First-principles data

GGA-PBEsol run on BaCuO2 (barium cuprate) in #65 finished: E_f = -1.63 eV per atom
LDA run on KSrSb in #129 finished: E_f = -0.77 eV per atom
optB88-vdW run on CdGaBiTe in #160 finished: E_f = -0.17 eV per atom
GGA-PBEsol run on Cu3Bi in #139 finished: E_f = 0.25 eV per atom
rVV10 run on Mg3La3Pt2Pd in #189 (remark: doubtful: it includes the strain energy of another functional's geometry) finished: E_f = -0.82 eV per atom
optB88-vdW run on Zn2GaSn in Pmma (remark: doubtful: it includes the strain energy of another functional's geometry) finished: E_f = 0.16 eV per atom
GGA-PBEsol run on PdAg2S in Cmcm finished: E_f = -0.15 eV per atom
SevenNet-l3i5 (machine-learned potential) run on Tl4SiC4 in #186 finished: E_f = 1.35 eV per atom
r²SCAN run on LaSnSbO6 in P-31c finished: E_f = -2.41 eV per atom
GGA-PBEsol run on Sc5RhCu4 in P4/mmm finished: E_f = -0.41 eV per atom
MACE-MPA-0+D3(BJ) (machine-learned potential) run on C8H18N2O4 in #12 finished: E_f = -0.59 eV per atom
r²SCAN run on CBr2O4 in #33 (remark: doubtful: it includes the strain energy of another functional's geometry) finished: E_f = -0.36 eV per atom